First-principles data

* PtHo$_{2}$BaO$_{5}$ (Pnma): DFT-r2SCAN ΔE$_{f}$ -3.0 eV per atom
* ZrSe$_{2}$S (P2$_{1}$/m): G₀W₀@r²SCAN, with spin-orbit coupling where it matters, averaged at 300 K, over all directions G0W0 avg. electron mass m* 0.31 m₀
* ReScCs$_{2}$B$_{2}$O$_{9}$ (C222$_{1}$): DFT-r2SCAN calculated density 4.01 g/cc, cohesive energy (E$_{coh}$) 5.90 eV per atom
* CuLaSi$_{3}$ (I4mm): isotropic Eliashberg theory in r²SCAN r2SCAN superconducting transition temperature from isotropic Eliashberg theory 4.4 K
* ZrTe$_{2}$S (P2$_{1}$/m): r²SCAN+D4 b* 4, minimum plasma energy over polarizations 0.60 eV, intermediate principal plasma energy normalized to the largest 0.75, flat-surface absorptance averaged over the solar spectrum 62 %, −ε$_{1}$/ε$_{2}$ at 633 nm 0.00, reflectance (633 nm) 42 %
* TaHf$_{4}$N$_{4}$ (I4/m): Eliashberg theory (on r²SCAN's linear response, with PBEsol's spin-orbit correction) r2SCAN λ⟨ω²⟩ with spin-orbit correction where applied 754 meV², α²F-weighted log-average phonon energy from r2SCAN, including any correction for SOC 25.4 meV
* (110)-oriented Al$_{2}$Os$_{2}$RuGe$_{3}$ surface (P$\bar{4}$n2): DFT-r2SCAN (remark: may be polar) surface formation energy 2.1 J/m²
* BeCN2 (I-42d): DD-r²SCANH computed band gap 7.0 eV
* Ta$_{2}$PbO$_{6}$ (Pnma): DFT-PBEsol bulk modulus 131 GPa
* Ta$_{3}$As$_{2}$Se (P$\bar{6}$2m): r²SCAN+rVV10 total magnetic moment per atom 0.0 Bohr magnetons per atom
* (111)-oriented pyrite-type MgF$_{2}$ surface: DFT-r2SCAN IP 9.4 eV
* SnHgSr$_{2}$ (Fm$\bar{3}$m), temperature: 600, bands: hse06, carriers: holes, doping: 19: r²SCAN's bands fitted to HSE06's (with spin-orbit coupling) electronic band gap used (HSE06 hybrid functional, spin-orbit effects included) 0.06 eV
* Mo$_{3}$SeS$_{5}$ (Pna2$_{1}$): HSE06+D3 total magnetic moment per atom 0.0 Bohr magnetons per atom
* CuAu-ordered Ga$_{0.5}$Al$_{0.5}$N (P$\bar{4}$m2), temperature: 300, mass of: Al, mass: 69.7: Boltzmann equation in r²SCAN, with Al's mass set to 69.7 share of κ$_{lat}$ due to interband phonon tunnelling at 300 K (r2SCAN, Boltzmann equation, mass substitution on one element) 0.02 %, four-phonon scattering fraction for heat-carrying modes at 300 K from the Boltzmann transport equation with r2SCAN and an altered atomic mass for one element 5.9 %, Λ$_{50}$ at 300 K (phonon BTE, r2SCAN, mass of one element changed) 240.1 nm, lattice thermal conductivity along the a axis at 300 K from the Boltzmann transport equation in r2SCAN with the atomic mass of one element changed 231.11 W/(m·K), phonon thermal conductivity along the b axis at T = 300 K from r²SCAN Boltzmann transport calculations with the mass of one atomic species modified 231.11 W/(m·K), c-axis lattice thermal conductivity at 300 K from the Boltzmann transport equation in r2SCAN with the atomic mass of one element altered 215.78 W/(m·K)
* V2O3(SeO3)2 (P21/c): DD-RSH-CAM with spin-orbit coupling computed band gap 4.5 eV
* Cs$_{5}$NiO$_{6}$ (P$\bar{1}$): r²SCAN+U computed band gap 0.2 eV